Simulation summary

compound, space group, system, functional, remark, result, measured
SnSi3C4, "P-43m, cubic", under biaxial strain of +1% in the (111) plane, GFN1-xTB (tight binding), -, average electron effective mass 0.54 m_0, -
Fe2Co2Pd3Ni, "P2/m, monoclinic", under biaxial strain of -0.8% in the (001) plane, WC, -, total magnetic moment per atom 1.41 μ_B/atom, -
Cd4HgS5, "P3m1, trigonal", -, PBEsol+D3(BJ), -, reciprocal of the direction-averaged inverse hole effective mass 0.318 m_0, -
Ti2Si3C5, P3m1, -, PBEsol, doubtful, total (electronic + ionic) dielectric constant 18.1, -
AlCl3, -, "sheet, -1% biaxial strain in its plane", PBE0@PBE, -, theoretical direct band gap 7.901 eV, -
Co2ZrWO8, Amm2, -, PET-OMat-S (machine-learned potential), not the ground state; without LO-TO splitting, highest phonon wavenumber at q = 0 (without LO–TO splitting) 891 cm-1, -
chromium silicon telluride, -, "2D slab, +3% in-plane biaxial strain", PBE, -, total magnetic moment per atom 0.60 μ_B/atom, -
MnNiTi2O6, "R3, rhombohedral", -, PBEsol, -, formation energy -2.32 eV/atom, -
Li5Sn2Mn5O12, C2, -, r2SCAN, -, total magnetic moment per atom 1.00 μ_B/atom, -
cubic sodium tantalum oxide, -, uniaxial strain ε = +3% along [001], PBE, without LO-TO splitting, highest phonon wavenumber at q = 0 (without LO–TO splitting) 565 cm-1, -
ScAlN2, "P4/mmm, tetragonal", under biaxial strain of -1.5% in the (100) plane, PBE, -, "reciprocal of the direction-averaged inverse hole effective mass 0.281 m_0; E_strained − E_unstrained 7.726 meV/atom; average in-plane normal stress (+ tensile, − compressive) -8.069 GPa", -
V4C2AsCl, "P-6m2, hexagonal", -, SevenNet-0 (machine-learned potential), -, cell volume per atom 12.6 Å³ per atom, -
TiVS4, P-3m1, -, PBE, -, electronic DOS in a window of about ±0.2 eV centered on the Fermi energy 0.439 states/eV per atom; spin polarization near the Fermi level 5.96 %; highest spin magnetic moment among all atomic sites 0.501 μ_B, -
Ni2In-type Cu2In, -, -, LDA, doubtful: it includes the strain energy of another functional's geometry, formation energy 0.10 eV/atom, formation enthalpy -24 kJ/mol (η)
VWTe4, -, 2D slab, WC, -, total magnetic moment per atom 0.12 μ_B/atom, -
Pt2PdIrSi4, "Pm, monoclinic", -, revTPSS, -, electronic DOS in a window of about ±0.2 eV centered on the Fermi energy 0.235 states/eV per atom, -
Ru11Pt, "Pmm2, orthorhombic", uniaxial strain ε = +1.5% along [100], PBE, -, electronic DOS in a window of about ±0.4 eV centered on the Fermi energy 0.918 states/eV per atom; E_strained − E_unstrained 3.990 meV/atom; uniaxial stress σ (positive in tension) 6.270 GPa, -
RbLi2Sb, "Fm-3m, cubic", -, PBE+D4, -, compression modulus 25 GPa, -
Ga3P3H2, -, 2D slab, PBE, -, average electron effective mass 0.14 m_0, -
Ni2CuAl5, "Pm, monoclinic", -, rSCAN, -, theoretical band gap 0.00 eV, -
MgCr4O8, "F-43m, cubic", "ε_biax = +1% in the (001) plane, all other strains zero", PET-OMat-S (machine-learned potential), -, "E_strained − E_unstrained 1.700 meV/atom; average in-plane normal stress (+ tensile, − compressive) 2.369 GPa", -
4H-ZnS, P63mc, "+1.6% biaxial strain in the (0001) plane, other dimensions held", AM05, -, theoretical direct band gap 2.317 eV, "unstrained ZnS (4H, P63mc): band gap 3.85 eV"
Sn4S5Se3, "Cm, monoclinic", under biaxial strain of -0.5% in the (001) plane, PBEsol, -, lattice parameter along the a axis 12.70 Å; length of lattice vector b 7.514 Å; lattice parameter c 7.374 Å; D_calc 4.990 g/cc; average nearest-neighbour interatomic distance 2.606 Å; shortest center-to-vertex distance in the Sn coordination polyhedron 2.573 Å, -
Pt2PdNiGe4, "Pm, monoclinic", -, PBEsol, -, cell volume per atom 15.4 Å³ per atom, -